| crystal | symmetry | case | theory | magnetic moment [μ_B/atom] |
|---|---|---|---|---|
| CaNi4O8 | R-3m | +1.5% biaxial strain in the (0001) plane | DFT (PBEsol) | 0.14 |
| La2Co2SnSi | P4mm | - | r2SCAN+rVV10 | 0.47 |